Calculated properties

* SrRhSi2 [P21/m, #11], (100) slab, Sr-terminated, with Si beneath: r2SCAN γ_surf 0.96 J m-2
* CsCeSiS4 [Pnma], (110) surface, ending in S (out of 3 S) over Cs, 2 S (out of 3 S), Si, CeS, CeS, Si and 3 S: r²SCAN+rVV10 γ_surf 0.36 J m-2
* La5N4F [Immm, #71], (011) slab, terminated by half a plane of F, with La beneath: r2SCAN γ_surf 0.67 J m-2
* ZnB9N [R-3m], (10-11) surface, ending in 3 B over B: r2SCAN γ_surf 2.39 J m-2
* Sr3Ga3N5 [P-1, #2], (10-1) slab, Sr-terminated, with Ga beneath: r2SCAN γ_surf 0.87 J m-2
* GdNiGe3 [Cmmm, #65], (010) slab, terminated by 2 Ge, with Ni beneath: r2SCAN γ_surf 1.64 J m-2
* Nb3In [Pm-3n], (100) surface, ending in half a plane of Nb over Nb2In: r2SCAN γ_surf 1.98 J m-2
* MgHf2Rh4Zn [R-3m], (0001) surface, ending in half a plane of Mg over Rh: r2SCAN γ_surf 2.29 J m-2
* KNaEuNbO5 [P4/nmm, #129], (001) slab, terminated by half a plane of K, with O beneath: r2SCAN γ_surf 0.64 J m-2
* barium orthoborate [R-3c, #167], (10-11) slab, O-terminated, with BaBO beneath: r2SCAN γ_surf 0.85 J m-2
* MgB2C2 [Pnnm, #58], (011) slab, C-terminated, with B beneath: r2SCAN γ_surf 2.26 J m-2
* LaRu2Ge2 [I4/mmm, #139], (001) slab, terminated by half a plane of La, with Ge beneath: r2SCAN γ_surf 1.15 J m-2